| crystal | space group | theory | result |
|---|---|---|---|
| Ruddlesden–Popper Sr3Ti2O7 | I4/mmm | r2SCAN+rVV10 | shear modulus 95 GPa; Young's modulus 238 GPa |
| NO3Cl | P212121 | HSE06 | calculated band gap 4.99 eV |